tetragonal Al2CoRh (P4/mmm), -0.75% strain applied along the [100] axis | RPBE | D(E) averaged from about 0.2 eV below to about 0.2 eV above E_F: 0.391 states/eV per atom | mean Fermi speed: 3.624 10⁵ m/s | E_strained − E_unstrained: 0.713 meV per atom | uniaxial normal stress (compression negative): -2.089 GPa
tetragonal ordered Ta0.5Nb0.5S4 (P422) | LDA | D(E) averaged from about 0.2 eV below to about 0.2 eV above E_F: 0.215 states/eV per atom